First-principles data

anatase TiO2, As substitutional on O by DFT-HSE06 (remark: this charge state isn't settled) -> off-center displacement of As (charge state +7) 2.34 Å